DFT results

According to DFT-r2SCAN, HgAlSI [P3m1] (remark: doubtful: it includes the strain energy of another functional's geometry) has an enthalpy of formation of -0.72 eV atom⁻¹.
According to DFT-PBEsol, CoGe2Al6 [P-62m] (remark: without LO-TO splitting) has a maximum zone-center phonon frequency (no LO-TO splitting) of 345 cm⁻¹.
According to r2SCAN50, W2SnS3Se3 [Cm] (-1.6% biaxial strain in the (001) plane) has a calculated electronic band gap of 2.75 eV.
According to PET-OMat-S (machine-learned potential), trigonal Cl2Sr2Te [P-3m1, #164] has a softest optical mode frequency at q = 0 (negative if unstable) of 75.57 cm⁻¹, a κl,avg (300 K) of 1.780 W/m·K, a lattice contribution to the thermal conductivity normal to the c axis at 300 K of 1.793 W/m·K, a c-axis lattice thermal conductivity at 300 K of 1.756 W/m·K and a mean phonon thermal conductivity κph at 300 K, excluding phonon-isotope scattering of 1.789 W/m·K.